First-principles data

* SiO2 in Ima2, no. 46, (001) biaxial strain, ε∥ = +2%, ε⊥ = 0: PBEsol (remark: doubtful) harmonic mean of the directional hole effective masses 4.726 m₀
* ZrHf3O8 in P1, no. 1, lattice fixed to that of ZrTi3O8: PBE harmonic mean of the directional hole effective masses 1.806 m₀
* ZnCs2Br4 in Pnma, no. 62, +1.5% axial strain in the [010] direction: r²SCAN harmonic mean of the directional hole effective masses 1.198 m₀
* AlGaSc2O6 in Cm, no. 8, pressure: 7.5 GPa: GLLB-SC (remark: doubtful) harmonic mean of the directional hole effective masses 7.777 m₀
* Ga2AlAs3 in Cm, -0.5% uniaxial strain along [100]: PBE harmonic mean of the directional hole effective masses 0.095 m₀, total energy per atom referenced to zero strain 0.197 meV per atom, σ (uniaxial, tension positive) -0.519 GPa
* CaCdF4 in P4/mmm, +1.6% biaxial strain in the (100) plane, other dimensions held: revPBE harmonic mean of the directional hole effective masses 2.079 m₀
* TiF2Cl2 in Cmmm, no. 65, (010) biaxial strain, ε∥ = +1%, ε⊥ = 0: LDA (remark: doubtful) harmonic mean of the directional hole effective masses 1.457 m₀
* SnGe2C3 in Cm, no. 8: PBEsol harmonic mean of the directional hole effective masses 0.318 m₀, polycrystalline shear modulus in the Voigt-Reuss-Hill approximation 121.6 GPa, Young's modulus E in the Hill approximation 292.4 GPa, highest Γ-point phonon frequency of the simulation cell 748.8 cm^-1, relative energy vs. Imm2 ordering 20.43 meV per atom
* MgCdZnO3 in P3m1, -1% biaxial strain in the (11-20) plane: PBE+D3(BJ) (remark: doubtful) harmonic mean of the directional hole effective masses 1.093 m₀
* chalcopyrite ZnSiAs2 in I-42d, no. 122, (100) in-plane biaxial strain of -2%: PBE harmonic mean of the directional hole effective masses 0.158 m₀
* Cd2BaP2 in P-3m1, no. 164, (11-20) in-plane biaxial strain of +0.5%: WC harmonic mean of the directional hole effective masses 0.122 m₀
* TaBiPb2O6 in Pmm2, no. 25: r2SCAN+rVV10 (remark: doubtful) harmonic mean of the directional hole effective masses 1.513 m₀